{"formula": "non-crystalline InGaZnO4 formed by cooling at 3 kelvin per picosecond", "case": "Zn atom (neighbours O at 1.85, 1.90 and 2.02 Å; H at 1.66 Å; nearest metal Zn at 2.81 Å; 1.62 Å from the defect) at an O vacancy holding one H (charge -1; as H on metal; the missing O was bonded to 1 In, 1 Ga and 2 Zn; nearest metals Zn at 1.6 Å, Zn at 1.9 Å, Ga at 2.2 Å, In at 2.6 Å and Ga at 3.0 Å)", "xc": "r²SCAN ΔSCF", "remark": "not checked against measurements; a learned potential made the glass; metals trap two of the electrons, and in HSE06 such forms are almost never as stable as charge +1; without the cell's charged background, about 0.2 eV higher per unit of positive charge", "ΔBE(Zn 2p) relative to the Zn mean in the defect-free film [eV]": 0.23}
{"formula": "gaseous WCl4(NH2)", "case": "name: amidotetrachlorotungsten", "xc": "B2GP-PLYP-D3(BJ)//ωB97X-D3(BJ)", "remark": "not checked against measurements", "vertical ionization energy [eV]": 8.29, "adiabatic ionization energy [eV]": 8.15, "vertical electron affinity EA_v [eV]": 2.60, "adiabatic electron affinity (EA_a) [eV]": 2.85, "vertical electron detachment energy of the anion [eV]": 3.06}
{"formula": "Mo", "sg": "Im-3m, cubic", "case": "C bound to a monovacancy, vacancies in thermal equilibrium, CH4 and H2 partial pressures of 1 bar each, neglecting compound formation", "xc": "r2SCAN", "remark": "not checked against measurements", "log₁₀ solubility of C (C/host atomic ratio) at 100 °C": -45.3, "log₁₀ solubility of C (C/host atomic ratio) at 400 °C": -22.4, "log₁₀ solubility of C (C/host atomic ratio) at 800 °C": -11.5}
{"formula": "amorphous oxide with a metal composition of In:Ga:Zn = 1:3:2", "case": "Zn atom (bonded to 4 O; 3.38 Å from the defect) at an O vacancy holding one H (charge +1; as H on metal; the missing O was bonded to 1 In and 2 Ga; nearest metals Ga at 1.9 Å, Ga at 1.9 Å, In at 2.7 Å, Zn at 3.4 Å and In at 3.5 Å)", "xc": "r2SCAN", "remark": "not checked against measurements; a learned potential made the glass; without the cell's charged background, about 0.2 eV higher per unit of positive charge; with the core hole its sign may differ", "Zn 1s binding energy shift without final-state effects, relative to the Zn average in the defect-free film [eV]": 0.62, "Zn 1s binding energy shift without final-state effects, relative to the same atom in the absence of the defect [eV]": 0.11}
{"formula": "the gas-phase reaction Hf(CH3O)(MeCp)2(CH3) + B(OH)(OSiH3)2 → Hf(OB(OSiH3)2)(CH3O)(MeCp)(CH3) + MeCpH", "case": "second reactant: a molecular model of boron's hydroxyl; surface modeled: silica; MeCpH: 1-methylcyclopentadiene", "xc": "transition-state theory with Eckart tunneling on r²SCAN-D4//ωB97X-D3(BJ)", "remark": "not checked against measurements; part of the path wasn't followed, so the barrier may be higher", "log10 of the high-pressure-limit rate constant (cm³ molecule⁻¹ s⁻¹) at 100 °C": -23.2, "log10 of the high-pressure-limit rate constant (cm³ molecule⁻¹ s⁻¹) at 200 °C": -22.0, "log10 of the high-pressure-limit rate constant (cm³ molecule⁻¹ s⁻¹) at 300 °C": -21.1, "log10 of the high-pressure-limit rate constant (cm³ molecule⁻¹ s⁻¹) at 400 °C": -20.4}
{"formula": "isolated Co⁰–As⁰ atom pair", "case": "energies in the center-of-mass system, classical scattering by the repulsive branch of the lowest state identified", "xc": "scalar-relativistic LDA", "remark": "not checked against measurements", "σMT(E = 100 eV) [Å²]": 3.53, "σMT(E = 300 eV) [Å²]": 2.27, "σMT(E = 1000 eV) [Å²]": 1.22, "σMT(E = 3000 eV) [Å²]": 0.617}
{"formula": "β-Si3N4(0001) with 6.0 NH2/nm² and 6.0 NH/nm²", "case": "band of the C-H stretch of CH3 bonded to N (the higher in wavenumber of 2 such; 2 modes per cell) at the reacting site after the step N-H* + SiMe3(NMe2) → N-SiMe2(NMe2)* + CH4, computational cell 1.5 nm² in area", "xc": "rev-vdW-DF2", "remark": "not checked against measurements; the product may have lower forms", "integrated IR absorption intensity per cell, polarised along the surface normal [km/mol]": 2.8}
{"formula": "HfO2", "sg": "Pca2_1, orthorhombic", "case": "C dopant on a Hf site (C_Hf)", "xc": "HSE06", "remark": "a further charge may be stable", "lower end of the stable charge-state range [e]": -4}